Computed values

MoMg2CaN4 [Pmn21, orthorhombic] | r2SCAN meta-GGA | optical permittivity ε_opt 4.93 | ionic dielectric constant ε_ion 5.27 | optical index n 2.22 | refractive index anisotropy (Δn) 0.057 | reflectance R (hν < E_g) 0.144 | electronic polarizability 15.1 Å³ per formula unit
In3SbTe2 [Immm] | PBEsol + SOC | root mean square electron velocity on the Fermi surface 1.12 ×10⁶ m/s | Allen–Dynes logarithmically averaged phonon energy 9.6 meV | α²F(ω)/ω-weighted RMS phonon energy 11 meV | EPC constant λ × second moment of the phonon energy ⟨ω²⟩ 48 meV² | phonon energy at 50% of the integrated e-ph coupling strength λ 11 meV | phonon cutoff energy 17 meV
Hf2N2S [P-3m1] | r2SCAN meta-GGA | percentage lattice strain Δa/a at 1% volume dilatation 0.30 | percentage change in lattice constant c for a volume change of 1% 0.41
PdCoF6 [R-3, rhombohedral] | r²SCAN+U and HSE06 | ω_LO,max 634 1/cm
quartz-type germanium oxide | r2SCAN meta-GGA | mean CLTE (1000 K) 10.4 ppm/K | mean CLTE (1300 K) 10.6 ppm/K
AlNa3As2 [Ibam, orthorhombic] | r2SCAN meta-GGA | rms vibrational amplitude of As in the a direction at 298 K 0.118 Å | root-mean-square displacement of arsenic atoms along b at 298 K 0.116 Å | rms vibrational amplitude of arsenic in the c direction at 298 K 0.113 Å
Ba3As2O [Pbam, orthorhombic], temperature: 300 K | r²SCAN+rVV10 | median free path of the heat carriers 5.5 nm | thermal-conductivity-weighted median phonon group velocity 1.9 km s⁻¹ | thermal-conductivity-weighted median phonon lifetime 3.7 ps
NaBa3TaO6 [R-3c] | r2SCAN meta-GGA | theoretical direct band gap 3.90 eV | theoretical band gap including spin-orbit coupling 3.90 eV
Ge2B2O5 [P1, triclinic], temperature: 600 K | r2SCAN meta-GGA | median speed of heat-carrying phonons along the lowest-κ direction 1.7 km s⁻¹ | median τ of heat-carrying phonons along the direction of lowest κ 6.8 ps
potassium beryllium phosphate [Pna21, orthorhombic] | r2SCAN meta-GGA | avg. on-site spring constant k of K 38 N/m | avg. on-site spring constant k of Be 253 N/m | avg. on-site spring constant k of P 1072 N/m | avg. on-site spring constant k of O 377 N/m
InAlS3 [Cmc21] | HSE06 hybrid DFT | optical permittivity ε_opt 5.29 | optical index n 2.30 | refractive index anisotropy (Δn) 0.228 | reflectance R (hν < E_g) 0.155 | electronic polarizability 15.6 Å³ per formula unit
TiMg6O8 [Fm-3m, cubic] | r2SCAN meta-GGA | heat capacity per unit mass at constant volume and 298 K 0.855 kJ/(kg K)
MnAl2SeS3 [P1] | r2SCAN meta-GGA | net magnetic moment μ 0.00 Bohr magnetons per atom
ordered GaTe0.25Se0.75 [P63mc, hexagonal] | r²SCAN+rVV10 | highest phonon frequency ω_max 303 1/cm | average phonon wavenumber 154 1/cm | Debye temperature θ_D from the average phonon frequency 296 K | largest phonon band gap 54 1/cm | phonon zero-point energy E_ZP 28.7 meV/atom | heat capacity per unit mass at constant volume and 298 K 0.293 kJ/(kg K)
Ta2Sb2S7 [Imm2, orthorhombic] | r²SCAN+rVV10 | first moment of the normalized tantalum partial phonon density of states 135 1/cm | first moment of the normalized antimony partial phonon density of states 111 1/cm | first moment of the normalized sulfur partial phonon density of states 273 1/cm
NiGaF6 [R-3], at 600 K | r²SCAN+U | frequency below which phonons contribute 50% of κ_L in 100 nm grains 93 1/cm | frequency below which phonons contribute 90% of κ_L in 100 nm grains 321 1/cm